First-principles data

When a C atom (in C4H10O3P; bonded to 2 H and 2 C; one of 2 alike) of reacted BuPO3H2 (split into C4H10O3P (on Hf) and H (on O)) on amorphous HfO2 with 6.7 OH groups/nm² (adsorbed at a surface density of 0.42 × 10¹⁴ per cm²) is calculated with PBEsol ΔSCF on r2SCAN+rVV10 geometries (remark: not checked against measurements; one small patch, and a learned potential made the glass; other products may be lower), the core-level C 1s binding-energy shift (relative to C bonded to 2 H and 2 C in gaseous BuPO3H2, a mean over 2 such atoms) is -0.97 eV.